DFT results

[DFT-HSE06] LaOsSi3 [I4mm], under biaxial strain of -3% in the (001) plane, other dimensions fixed: calculated energy band gap = 0.00 eV